DFT results

Q: What does r2SCAN+rVV10 give for one Xe atom in a-SiO2 with a low mass density (at one cell's lowest site, centred 3.59 Å from the nearest atom of the undisturbed glass, closest contact Xe to O 3.61 Å, at rest) (remark: the glass is a bond-switching model)?
A: The harmonic wavenumber of the guest with the glass held still (highest mode) is 50 cm-1, the harmonic wavenumber of the guest with the glass held still (2nd highest mode) is 30 cm-1 and the harmonic wavenumber of the guest with the glass held still (3rd highest mode) is 20 cm-1.